Task: estimate the DFT-HSE06 result for Ca incorporated on the Si sublattice (Ca_Si) in 4H-SiC (P6_3mc) (4H polytype, charge 0, spin 1, on the quasi-cubic site of Si, about Cs symmetry, nucleus: Si with 4 C at 1.87 to 1.89 Å, 4.49 Å from the atom with the most spin, mean of 2 alike) (remark: the isotropic part lacks core polarization).
Answer: weakest principal silicon-29 hyperfine coupling -3.45 MHz, median-magnitude eigenvalue of A(²⁹Si) -3.55 MHz and ²⁹Si A-tensor eigenvalue of greatest magnitude -6.64 MHz